crystal & symmetry & functional & average volume per atom [Å^3/atom] \\
\hline
trigonal PbSbAsO6 & P312 & r2SCAN & 13.7 \\
tetragonal HfZrGeTiO8 & I-4 & r2SCAN+D3(BJ)-ATM & 10.3 \\
YAl5N6 & C2/m & PBE & 9.7 \\
tetragonal Cs2AgBiBr6 & P4/mmm & LDA & 34.0 \\